The neutral point defect v(N) in AsIn3NP [P3m1, no. 156] (24-atom host supercell, chemical potentials taken from the elemental phases) was studied in DFT (LDA), where its energy of formation equals 0.41 eV. ClIK2 (11-20) [R-3m, no. 166] (6.8 Å thick film) was studied in PET-MAD-S 1.6 (machine-learned potential), where its surface energy σ equals 0.24 J m-2. Within DFT-PBE, the point defect Zn(In) in GaInN4Y2 [P-42m, no. 111] (1/4 substitution) (remark: doubtful: the moment doesn't fit the electron count, so bands are partly filled on this k-mesh) is found to have a calculated max. energy gap near E_F of 0.492 eV and a calculated highest occupied to lowest unoccupied eigenvalue gap of 0.000 eV. AgAl3 [Cmmm, no. 65] was studied in DFT-PBEsol, where its D(E) averaged from about 0.4 eV below to about 0.4 eV above E_F equals 0.360 states/eV per atom. Within SCAN, beta-caesium chloride (001) (13.8 Å thick film) is found to have an electron affinity of 0.72 eV. CdHg3S3Se3Zn2 (10-10) [P31m, no. 157] (18.5 Å thick film) was studied in r²SCAN+rVV10, where its electron affinity equals 4.82 eV. Within DFT (r2SCAN), the (0001) surface of Sc2O3 [P-3m1] (11.1 Å film) is found to have a valence band maximum below the vacuum level of 7.31 eV. body-centered tetragonal indium metal (100) (10.1 Å thick film) was studied in DFT (r2SCAN), where its mean distance to the closest neighbouring atom equals 3.208 Å, its slab thickness between the outermost nuclei equals 7.920 Å and its shortest interatomic distance d_min equals 3.208 Å. cubic gallium mononitride (110) (11.3 Å thick film) was studied in DFT (LDA), where its electron affinity equals 4.53 eV. Experimentally, GaN (P63mc) has an electron affinity of 4.1 eV (n-type). A slab cut parallel to the (11-20) plane of BeP2Si (thickness t ≈ 11 Å (ordered-cell indices), Sb substitution at the outermost P sites) was studied in LAK, where its valence band maximum below the vacuum level equals 5.12 eV. Ga6NbTa (110) [Cmme, no. 67] (9.2 Å thick film) was studied in DFT-PBE, where its vacuum work function equals 4.25 eV. Within DFT (r2SCAN), AlAs3BIn (100) [Imm2, no. 44] (7.6 Å thick film) is found to have a surface energy σ of 0.61 J m-2.